Computed values

crystal; symmetry; case; functional; remark; distance from the Au atom to its nearest neighbour, Si (charge +2) [Å]
FeSi-type ruthenium monosilicide; No. 198; gold interstitial (Au_i); HSE06; this charge state isn't settled; 2.21